trigonal In3SbTe2 (space group No. 156); r2SCAN+rVV10; net magnetic moment μ: 0.00 Bohr magnetons per atom
monoclinic CsCu2Sb (space group No. 12); vdW-DF3-opt2; net magnetic moment μ: 0.00 Bohr magnetons per atom
orthorhombic GaITe (space group No. 58); r2SCAN+D4; net magnetic moment μ: 0.00 Bohr magnetons per atom
thiospinel CuS4Zr2; r2SCAN meta-GGA; net magnetic moment μ: 0.00 Bohr magnetons per atom
Na2PtCuAl4Ge2 (space group I4/mmm); r2SCAN meta-GGA; net magnetic moment μ: 0.00 Bohr magnetons per atom
Ti9O2N8 (space group P-1); r2SCAN meta-GGA; net magnetic moment μ: 0.00 Bohr magnetons per atom
trigonal BiO6ScSn (space group No. 150); r2SCAN+rVV10; net magnetic moment μ: 0.00 Bohr magnetons per atom
triclinic Cs4Mo4NO31S8 (space group No. 1); r2SCAN+U (remark: the magnetic order is undecided); net magnetic moment μ: 0.23 Bohr magnetons per atom
trigonal AsBBaO5 (space group No. 152); r2SCAN meta-GGA; net magnetic moment μ: 0.00 Bohr magnetons per atom
BaPt4Sb6 (space group R-3); r2SCAN+rVV10; net magnetic moment μ: 0.00 Bohr magnetons per atom
TaNbSnC (space group P-3m1); r2SCAN meta-GGA; net magnetic moment μ: 0.00 Bohr magnetons per atom
tetragonal AsS4Sc4 (space group No. 87); r2SCAN meta-GGA; net magnetic moment μ: 0.00 Bohr magnetons per atom
rhombohedral BiNaSeTe (space group No. 160); r2SCAN+rVV10; net magnetic moment μ: 0.00 Bohr magnetons per atom
orthorhombic CsGa4Sb2Si8Zr14 (space group No. 71); r2SCAN meta-GGA; net magnetic moment μ: 0.00 Bohr magnetons per atom
orthorhombic CuNi8 (space group No. 71); r2SCAN meta-GGA; net magnetic moment μ: 0.63 Bohr magnetons per atom
rhombohedral Au15Pd2Sr2 (space group No. 166); r2SCAN meta-GGA; net magnetic moment μ: 0.00 Bohr magnetons per atom
Ti3C2Bi2 (space group R-3m); r2SCAN+rVV10; net magnetic moment μ: 0.00 Bohr magnetons per atom
Ag2Al2SeS3 (space group C2); r2SCAN+rVV10; net magnetic moment μ: 0.00 Bohr magnetons per atom
triclinic O32SiTi15 (space group No. 1); r2SCAN+U; net magnetic moment μ: 0.00 Bohr magnetons per atom
cubic CsLa3SnTe3 (space group No. 221); r2SCAN+rVV10; net magnetic moment μ: 0.00 Bohr magnetons per atom
cubic ordered Ba0.875Ca0.125O (space group No. 225); r2SCAN meta-GGA; net magnetic moment μ: 0.00 Bohr magnetons per atom
Hf3VC3N (space group I4132); r2SCAN meta-GGA (remark: the magnetic order is undecided); net magnetic moment μ: 0.00 Bohr magnetons per atom
tetragonal CaPaSb2 (space group No. 123); r2SCAN meta-GGA; net magnetic moment μ: 0.00 Bohr magnetons per atom
Ti2IrAu2 (space group I4/mmm); r2SCAN meta-GGA; net magnetic moment μ: 0.00 Bohr magnetons per atom
monoclinic GeLaSe3 (space group No. 14); r2SCAN+D4; net magnetic moment μ: 0.00 Bohr magnetons per atom
orthorhombic C2Sc3 (space group No. 70); DFT (PBEsol); net magnetic moment μ: 0.19 Bohr magnetons per atom
Gd12V11O36 (space group P-1); r2SCAN meta-GGA; net magnetic moment μ: 1.10 Bohr magnetons per atom
LiIrIn2 (space group Fm-3m); DFT (PBEsol); net magnetic moment μ: 0.00 Bohr magnetons per atom
LiAlC (space group Fddd); r2SCAN meta-GGA; net magnetic moment μ: 0.00 Bohr magnetons per atom
hexagonal Au5C4Ta6 (space group No. 194); r2SCAN meta-GGA; net magnetic moment μ: 0.00 Bohr magnetons per atom
monoclinic CuMg5O30Sn11Ta (space group No. 8); HSE06 hybrid DFT; net magnetic moment μ: 0.00 Bohr magnetons per atom
hexagonal NiP (space group No. 194); r2SCAN meta-GGA; net magnetic moment μ: 0.00 Bohr magnetons per atom